compound	case	functional	remark	TS bond length of the reacting Mo–O pair [Å]	TS bond length of the reacting Mo–C pair [Å]
a-Al2O3 with a surface OH coverage of 7.2 per nm²	reaction Mo(MeCp)(CO)2(NO) → Mo(MeCp)(CO)(NO)* + CO (Mo(MeCp)(CO)2(NO) = dicarbonyl(methylcyclopentadienyl)(nitrosyl)molybdenum) at a full inhibitor layer of acetic acid (bound by AcOH + OH* → C2H3O2* + H2O; 5.4 per nm²), less one molecule per cell,, 1.11 nm² cell	r²SCAN+rVV10	one patch of a glass that a learned potential made; the reference layer relaxed to a lower form; the slab has a lower form	2.46	2.50